Simulation summary

LaFe (P63/mmc), neutral Fe vacancy (site 2 of 2), 32-atom cell by r2SCAN meta-GGA => density of states within about 0.4 eV of the Fermi level 0.946 states/eV per atom, spin polarisation near the Fermi level -17.54 %, largest spin moment on one atom 2.122 μB